Simulation summary

* 3C-SiC (F-43m), chlorine substituting for carbon ($\mathrm{Cl_{C}}$), 3C polytype, charge +2, spin 1/2, about Td symmetry, nucleus: Cl with 4 Si at 2.30 to 2.31 Å, part of the defect, 2.3 Å from the atom with the most spin: DD-PBE0 on HSE06 geometries (remark: the cell is far too small for this state; the isotropic part lacks core polarization) ³⁵Cl isotropic hyperfine coupling constant 96.2 MHz, anisotropic HFCC b for ³⁵Cl (A∥ = a$_{iso}$ + 2b) 0.00 MHz